Simulation summary

CdPb₆STe₆ [R3m] by hybrid DFT (HSE06) => enthalpy of formation -0.46 eV per atom
cubic SrHfO3 [Pm-3m], at 10 GPa by MACE-MPA-0 (machine-learned potential) => atomic volume 13.4 A^3/atom